{"formula": "In vacancy near the heterointerface of In0.5Ga0.5As grown pseudomorphically on InP(001)", "case": "d = 5.1 Å from interface 1 into In0.5Ga0.5As, NN: 4 As", "xc": "DFT-HSE06", "remark": "one site in one model; a metastable level; the defect moves or rebonds away from this site; this method missed its lab check; includes rebonding", "ET,vert(0→-1) − EV(In0.5Ga0.5As) [eV]": 0.88, "Franck-Condon relaxation energy in charge state -1 after the vertical transition from 0 [eV]": 0.57, "total mass-weighted displacement, 0/-1 [amu^½ Å]": 22.8}